Calculated properties

- AgAu7Al2 (space group I4/mmm): DFT-r2SCAN net spin moment 0.00 μB per atom
- Ta₃Cs₂Br₉ (space group C2/m): DFT-r2SCAN net spin moment 0.00 μB per atom
- silver tetrathiophosphate (space group I4̄2m): DFT-HSE06 net spin moment 0.00 μB per atom
- Fe₂Cu₂Sr₃O₅S₂ (space group I4/mmm): DFT-r2SCAN net spin moment 0.00 μB per atom
- AlSi₆P (space group R3m): DFT-r2SCAN net spin moment 0.00 μB per atom
- Zr₂GeTe (space group P6₃/mmc): DFT-r2SCAN net spin moment 0.00 μB per atom
- pentanickel tetraphosphide (space group P6₃mc): DFT-r2SCAN net spin moment 0.00 μB per atom
- NbHfO₄ (space group I4₁md): DFT-r2SCAN net spin moment 0.00 μB per atom
- Ag2InBO4 (space group I-4): DFT-r2SCAN net spin moment 0.00 μB per atom
- rubidium hydroxide (space group P2₁/m): DFT-r2SCAN net spin moment 0.00 μB per atom
- MgFeGaO4 (space group P4122): r2SCAN+U net spin moment 0.00 μB per atom
- Ni₄CaO₈ (space group R3̄m): DFT-r2SCAN net spin moment 0.00 μB per atom